Computed values

Crystal	Space group	Theory	Result
goosecreekite (CaAl2Si6O16·5H2O)	-	r2SCAN	valence-band hole effective mass at an angle of 16° to the reciprocal axis a* 10 m0; effective hole mass parallel to b 23 m0; effective hole mass along a direction tilted 16° from the c axis 27 m0
SrScAu2 intermetallic	Fm-3m	r2SCAN	calculated energy gap 0.00 eV
MgCrV(PO4)2F2	P-1	r2SCAN+U	effective electron mass in the b direction 1.1 m0
magnesium tin nitride (MgSnN2)	I-42d	r2SCAN	CBM effective mass 0.18 m0